Calculated properties

bare TiN(100) surface, surface Ti atom (bonded to 5 N, and to N of the adsorbate; level with the adsorbate-free surface's top heavy atom; one of 2 alike) beside intact adsorbed Zr(NMe2)4, adsorbate coverage of 0.86 per nm² / r2SCAN+rVV10 / smallest bond length d(Ti–N) 2.09 angstrom / longest Ti–N bond length 2.16 angstrom / distance from surface Ti to the bonded N atom of the adsorbate 2.29 angstrom